Computed values

- hexagonal V2Cl3Br3 (space group No. 189), Cd_V defect, on 1 of 6 sublattice sites: r2SCAN+rVV10 density of states within about 0.4 eV of the Fermi level 0.453 states/eV per atom, spin polarisation near the Fermi level 99.93 %, net spin moment of the cell 9 μB, largest spin moment on one atom 1.948 μB